CdMg2ZnTe4 [Pm] by rev-vdW-DF2 (remark: doubtful: it includes the strain energy of another functional's geometry) => mixing enthalpy with respect to Pm CdZn3Te4 and Pm CdMg3Te4 9.070 meV atom⁻¹